DFT results

Compound, Space group, Case, Functional, Remark, Result
Sc4CoZn3, P4/mmm, (110) surface, DFT (r2SCAN), -, WF 3.89 eV
Sr₂Pd₅Sb₃ (021), Ibam, -, DFT (r2SCAN), -, surface energy σ 0.80 J/m²
laitakarite (Bi₄Se₃), -, -, r2SCAN+rVV10, -, daylight transmittance at a film thickness of 10 nm 17 %; −Re(ε)/Im(ε) at a wavelength of 633 nm 0.00; R at 633 nm 49 %; polarization-dependent reflectance difference (633 nm) 4 points
Ca₂Cu₁₅Zn₂, R-3m, -, DFT (r2SCAN), -, highest zone-centre vibrational wavenumber excluding the longitudinal-optical (LO) shift 280 1/cm; lowest optical phonon frequency 61 1/cm; Ca vibrational wavenumber (in phase with its own images) 173.4 1/cm
calcium ferrite-type SrIn₂O₄, -, -, r2SCANh, without LO-TO splitting, highest-frequency Γ mode without LO–TO splitting 618 1/cm
Cu₂Ta₂O₇, P-1, -, r2SCAN+U, -, volume 13.1 A^3/atom
MgMnTiS₄, Imma, -, DFT (r2SCAN), -, volume 20.0 A^3/atom
Sc2BiSe, R-3m, -, r2SCAN+rVV10, -, bandwidth of hyperbolic dispersion 0.09 eV; chroma C* 3; color coordinate L* 70; a* value -1; CIELAB b* -2; lowest plasma energy E_p over electric-field directions 2.91 eV
ilmenite-type ZnTiO₃, -, -, BSE on r2SCAN, -, O K-edge linear dichroism 1.17 Mb; BSE core-exciton binding energy of the first O K-edge peak 1.5 eV
Fe₁₄CoGe, Cmmm, -, "phonons alone in PBEsol, with the spins held in order, at 300 K", -, phonon-limited electron mean free path at 300 K 6.6 nm; ρ_ph(300 K) 21.02 μΩ-cm
Mn2Co3Si, Cmmm, -, DFT (r2SCAN), -, modulus of elasticity in shear 124 GPa; Young modulus 310 GPa
NbMnGe, P-62m, -, DFT (r2SCAN), -, largest site-resolved magnetic moment 3.28 Bohr magnetons; μ_0M_s 0.00 T; abs(P(E_F)) 0.00 %; energy by which FM order is favored over the best competing order -38 meV per magnetic atom
ZrSnO₄, Cmmm, -, "AMSET without the carriers' screening of phonons (r2SCAN's bands fitted to HSE06's, with spin-orbit coupling)", -, "electron mobility at 900 K (AMSET) 11 cm²/(V s); maximum n-type power factor at 900 K (AMSET) 2.4 μW/(cm K²); n-type Seebeck coefficient S (10¹⁹ cm⁻³, 900 K, AMSET) -293 μV/K; maximum figure of merit zT under electron doping at 900 K using an assumed lattice thermal conductivity 0.18; AMSET-calculated n-type mobility at 900 K along the axis with the second-highest mobility 12 cm²/(V s); Fröhlich scattering rate for electrons in the pristine material at 900 K 370.3 per ps"
Mg2InSbO6, R3, (10-17) surface, DFT (r2SCAN), may be polar, surface energy σ 1.33 J/m²
Hf2Zn, I4/mmm, -, linear response in r2SCAN, -, electron-phonon coupling constant λ 0.46
Cs₃AlO₃, P2₁/c, -, r2SCAN0, -, static dielectric constant κ 10.6